DFT results

crystal & symmetry & functional & remark & result \\
\hline
Li4Sn3S8 & R-3m & DFT (r2SCAN) & - & mean Bader basin volume (Li) 3.8 Å³; mean Bader basin volume (Sn) 14.3 Å³; mean Bader basin volume (S) 30.8 Å³ \\
MgCo2(PO4)2 & C2/c & r2SCAN+U & - & magnetisation 0.24 T \\
FeNiAu & Imm2 & DFT (r2SCAN) & - & unscreened plasma energy of free electrons 6.35 eV; least unscreened plasma energy over polarisations 6.09 eV; plasmonic quality −ε1/ε2 at 633 nm 0.38; sunlight absorbed by an opaque piece 34 %; daylight through a 10 nm film 20 %; width of hyperbolic range 0.00 eV \\
RbSc5Te8 & C2/m & r2SCAN+rVV10 & - & elastic constant (C44) 20.7 GPa; elastic constant (C55) 20.1 GPa; elastic constant (C66) 20.4 GPa; elastic constant (C15) 1.3 GPa; elastic constant (C25) 3.2 GPa; elastic constant (C35) 5.6 GPa \\
Ca3Zn2In9 & Immm & DFT (r2SCAN) & - & permittivity at 633 nm (ε1) -10; permittivity at 633 nm (ε2) 28 \\
Sr2Rh5Bi4 & Fmmm & DFT (r2SCAN) & - & formation energy -0.33 eV/atom \\
Rb2PdI2Br4 & I4/mmm & r2SCAN+rVV10 & - & calculated least direct gap with spin-orbit coupling 0.71 eV \\
Nd2HgO4 & C2/m & hybrid DFT (HSE06) & 4f levels left out & calculated band gap 3.76 eV \\
MgIrAsO6 & P-31c & DFT (r2SCAN) & - & bulk over shear modulus 1.89; longitudinal sound speed 6.04 km/s; transverse sound speed 3.37 km/s; mean sound speed 3.75 km/s; Debye temperature 509 K; minimum lattice thermal conductivity 1.5 W/(m K) \\
Rb6NbI12 & R-3 & r2SCAN+rVV10 & - & electrons per atom (filled shells, Rb 4p) 6.0; band centre from the Fermi level (filled shells, Rb 4p) -10.04 eV; electrons per atom (filled shells, Nb 4d) 3.8; electrons per atom (filled shells, I 5p) 5.4; band centre from the Fermi level (filled shells, I 5p) -1.34 eV \\
Ca2PaH8 & Immm & DFT (r2SCAN) & - & formation energy -0.56 eV/atom \\
Ca3Au4P2 & C2/m & DFT (r2SCAN) & - & elastic constant (C11) 107 GPa; elastic constant (C12) 61.7 GPa; elastic constant (C13) 53.6 GPa; elastic constant (C22) 169 GPa; elastic constant (C23) 62.8 GPa; elastic constant (C33) 108 GPa \\
Nd3FeO6 & Cmc2_1 & r2SCAN+U & - & elastic constant (C11) 221 GPa; elastic constant (C12) 81.9 GPa; elastic constant (C13) 91.0 GPa; elastic constant (C22) 215 GPa; elastic constant (C23) 91.3 GPa; elastic constant (C33) 263 GPa \\
Cs2RbAs2Cl9 & P-3m1 & r2SCAN+rVV10 & - & electron effective mass 0.58 m_e \\
NiP4 & C2/m & DFT (r2SCAN) & - & states at the Fermi level 0.52 per eV per atom \\
Ti2VPd & P4/mmm & DFT (r2SCAN) & - & shear modulus 54.0 GPa; Young's modulus 143 GPa; Poisson ratio 0.33; density 6.84 g/cm³; hydrostatic bulk modulus 139 GPa; universal anisotropy index 0.46 \\
LuNi2SiH & Cmcm & DFT (r2SCAN) & - & mean Bader basin volume (Lu) 13.8 Å³; mean Bader basin volume (Ni) 13.4 Å³; mean Bader basin volume (Si) 13.8 Å³; mean Bader basin volume (H) 5.3 Å³ \\
Y2CoIrGa & Imm2 & DFT (r2SCAN) & - & formation energy -0.64 eV/atom \\
BaPbI & R-3m & r2SCAN+rVV10 & - & volume 43.4 Å³/atom \\
Zr2Rh2Ga & Immm & DFT (r2SCAN) & - & formation energy -0.81 eV/atom \\
Sc3TlB & Pm-3m & DFT (r2SCAN) & - & absorption of a small sphere in water (400 to 700 nm) 14 μm²/μm³; absorption of a small sphere in water (700 to 1350 nm) 6.3 μm²/μm³ \\
YPt2In2 & P4/nmm & DFT (r2SCAN) & - & width of hyperbolic range 0.00 eV; mean interband ε2 from 800 to 2500 nm 40 \\
Sc2NiAl8 & P4/mmm & DFT (r2SCAN) & - & absorption of a small sphere in water (400 to 700 nm) 11 μm²/μm³; absorption of a small sphere in water (700 to 1350 nm) 5.2 μm²/μm³ \\
Ba2Pt3AgZn4 & P-4m2 & DFT (r2SCAN) & - & field gradient Vzz (Ba) 2.63 ×10²¹ V/m²; field gradient's asymmetry (Ba) 0.62; quadrupole coupling size (Ba) 15.0 MHz; highest NQR line (Ba) 7.97 MHz; field gradient Vzz (Ag) 12.7 ×10²¹ V/m²; field gradient's asymmetry (Ag) 0.00 \\